DFT results

bare monoclinic HfO2(-111), ordered monolayer of the carboxylic acid C13H26O2 (R-COOH → RCOO* + H*, R = dodecyl, H* on a surface anion), 4.58 molecules per nm², 2 per cell / optB88-vdW on rev-vdW-DF2 geometries (remark: not checked against measurements) / reaction energy per molecule relative to the uncoated surface and gas-phase molecules (negative = favorable) -3.49 eV
hydrogen-terminated Si(001)-2×1 surface, in-plane strain +3.0% (positive = tensile), reaction C (second layer) + Si (top layer) → C (top layer) + Si (second layer) (direct exchange between the top two layers; the two bonded atoms swap places directly, with no adatom or vacancy to help), periodic surface cell, 2.51 nm² / r²SCAN+rVV10 (remark: not checked against measurements) / E<sub>rxn</sub> -0.67 eV
hydrogenated silicon nitride glass (SiN:H, H atomic fraction 20%) represented by Si<sub>44</sub>N<sub>62</sub>H<sub>26</sub>, reaction Si-H + NH3 → Si-NH2 + H2 of one molecule with one Si-H bond, for the bond with the lowest-energy transition state found / r²SCAN on r²SCAN+rVV10 geometries (remark: barely checked against measurements; the glass is a bond-switching model; probably about 0.2 eV too low, to judge by coupled cluster on molecules) / barrier height from the molecule's lowest-energy configuration adjacent to the bond 1.48 eV
amorphous oxide with a metal composition of In:Ga:Zn = 2:1:1, In atom (bonded to 5 O and 1 H; to 6 O without the defect; 2.05 Å from the defect) at an O vacancy holding one H (charge -1; as H on metal; the missing O was bonded to 4 In; nearest metals In at 1.9 Å, In at 2.4 Å, In at 2.7 Å, In at 2.9 Å and In at 3.5 Å) / HSE06 on r²SCAN geometries (remark: such values missed their lab check, which had only other elements; a learned potential made the glass; it may ionize in a larger cell; metals trap two of the electrons, and in HSE06 such forms are almost never as stable as charge +1) / ¹¹⁵In quadrupolar coupling constant C_Q -277 MHz
Si-N bond scission by aqueous H<sub>3</sub>PO<sub>4</sub> in Si(NH<sub>2</sub>)<sub>2</sub>F-NHSiH<sub>3</sub> (a model cluster for Si3N4), with 2 extra explicit water molecules and 1 M etchant, via an associative route / ωB97M-V/SMD//B3LYP-D4 (remark: this method missed its lab check) / electronic energy of the pre-reaction complex with respect to the separated reactants -59.5 kJ mol⁻¹ / electronic energy of the Si–O bond-forming first transition state with respect to the separated reactants -56.3 kJ mol⁻¹ / ΔE<sub>el</sub> (separated reactants → INT1 adduct) -119.9 kJ mol⁻¹ / electronic energy of the transition state involving 2 hydrogen transfers (TS2) referenced to the infinitely separated reactants -93.1 kJ mol⁻¹ / electronic energy change on forming the second intermediate (an adduct) from the isolated reactants -143.5 kJ mol⁻¹ / TS3 electronic energy referenced to the free reactants (Si-O bond-forming step) -117.8 kJ mol⁻¹
sinoite (disilicon dinitride oxide), Al<sub>Si</sub>–V<sub>O</sub> complex, charge 0, spin 1/2, about C1 symmetry, nucleus: N with 3 Si at 1.71 to 1.74 Å, 1.71 Å from the atom with the most spin, the 3rd highest in isotropic coupling's size of 3 such / hybrid DFT (HSE06) (remark: this charge is never the stable one) / ¹⁴N HFC principal value A<sub>ii</sub> (lowest in magnitude) 13.8 MHz / principal component of A(¹⁴N) with the second-largest magnitude 14.0 MHz / largest-magnitude principal value of the ¹⁴N hyperfine tensor 25.1 MHz / core polarisation term of the ¹⁴N isotropic HFCC -3.38 MHz
AlN, bismuth-on-aluminum substitution, defect charge +2, conc. 1E20 cm-3, w/o free-carrier scattering, directional avg. / r²SCAN + T-matrix and Boltzmann transport (remark: this method missed its lab check on dopants that give free carriers; the defect's scattering is probably a little low) / phonon thermal conductivity at 200 K 129 W m-1 K-1 / phonon thermal conductivity at 400 K 88.7 W m-1 K-1 / phonon thermal conductivity at 600 K 66.9 W m-1 K-1
neutral Al atom interacting with a neutral P atom in vacuum, spin-polarized (unrestricted), lowest state found / scalar-relativistic r²SCAN / twice the total spin projection (2S_z) at 2 Å 2
tetragonal ZrO<sub>2</sub> (P42/nmc) whose cation sites are 6.25% Al and 6.25% Y and whose O sites are 3.12% vacant for charge compensation, fully relaxed, single Zr<sub>28</sub>Al<sub>2</sub>Y<sub>2</sub>O<sub>62</sub> SQS / r²SCAN+rVV10 (remark: not checked against measurements) / pseudocubic lattice parameter, shortest axis 5.079 Å / median of the three pseudocubic lattice parameters 5.104 Å / max(a<sub>pc</sub>, b<sub>pc</sub>, c<sub>pc</sub>) 5.138 Å
the gas-phase dissociation Mo(NMe2)4⁻ → Mo(NMe2)3⁻ + NMe2 / ωB97M-V//ωB97X-D3(BJ) (remark: not checked against measurements; the ion is at best metastable) / 0 K dissociation energy 2.63 eV
(100) facet of LiF, reaction Li* + F* + HI(g) → Li vacancy + LiI(g) + HF(g) at a top Li atom (originally bonded to 5 F), 1.18 nm^2 surface supercell / RPBE//r²SCAN+rVV10 (remark: r2SCAN+rVV10 missed its lab check on which materials etch) / overall ΔE per removed atom 2.83 eV
[Ta(C<sub>6</sub>H<sub>6</sub>O<sub>7</sub>)(OH)<sub>3</sub>(H<sub>2</sub>O)] in aqueous solution, octahedral, singlet, ligand bound by 1 alcohol O and 1 carboxyl O, protonated at carboxyl O ×2; ligand, in any protonation state: citrate / ωB97M-V/SMD//B3LYP-D4 with 12 explicit outer waters / total IAO charge on the outer water molecules 0.18 e